Simulation summary

KLiTlSb(11-20) in R3m, #160, 4.7-Å-thick slab by HSE06 -> surface energy σ 0.29 J m-2
HfPdAgIn(110) in F-43m, #216, 4.7-Å-thick slab by HSE06 (remark: doubtful: it includes the strain energy of another functional's geometry) -> surface energy σ 1.21 J m-2